First-principles data

| Crystal | Symmetry | System | Functional | Remark | Number of singly occupied orbitals in the 0 charge state | Number of singly occupied orbitals in the -1 charge state |
|---|---|---|---|---|---|---|
| sulvanite-type Cu3S4Ta | P-43m, No. 215 | phosphorus dopant on a sulfur site (PS) | r2SCAN with HSE06 band edges | further charges may be stable | 1 | 0.00 |